First-principles data

| Formula | Symmetry | Theory | Result |
|---|---|---|---|
| orthorhombic Sr$_{3}$AsN | No. 62 | r2SCAN+rVV10 | G-modulus 33.8 GPa; Young's modulus E 83.5 GPa; ν 0.24; density ρ 4.49 g/cm3; bulk modulus −V(∂P/∂V) 52.4 GPa; A$_{U}$ 0.12 |
| tetragonal AgSbTe$_{2}$ | No. 123 | r2SCAN+rVV10 | DOS(E$_{F}$) 0.35 per eV per atom |
| orthorhombic Ca-Mg-Zn compound Ca$_{3}$MgZn | No. 63 | DFT-r2SCAN | K$_{0}$ 26 GPa |
| tetragonal Y$_{8}$Ge$_{5}$Bi | No. 82 | DFT-r2SCAN | net magnetization 0.06 μB per atom |
| tetragonal Mn-Pt compound MnPt$_{3}$ | No. 139 | DFT-r2SCAN | ρλ product along the least favorable axis 57.1 ×10⁻¹⁶ Ω m² |
| orthorhombic K-Hg compound KHg$_{2}$ | No. 74 | DFT-r2SCAN | elastic tensor component C$_{11}$ 26.6 GPa; elastic tensor component C$_{12}$ 10.0 GPa; elastic tensor component C$_{13}$ 17.0 GPa; elastic tensor component C$_{22}$ 20.7 GPa; elastic tensor component C$_{23}$ 12.2 GPa; elastic tensor component C$_{33}$ 21.5 GPa |
| orthorhombic La-In compound La$_{7}$In$_{3}$ | No. 71 | DFT-r2SCAN | elastic tensor component C$_{11}$ 62.9 GPa; elastic tensor component C$_{12}$ 27.0 GPa; elastic tensor component C$_{13}$ 41.5 GPa; elastic tensor component C$_{22}$ 86.0 GPa; elastic tensor component C$_{23}$ 8.4 GPa; elastic tensor component C$_{33}$ 75.4 GPa |
| tetragonal LiEuS$_{2}$O$_{8}$ | No. 118 | DFT-r2SCAN | saturation magnetic polarisation J$_{s}$ 0.39 T |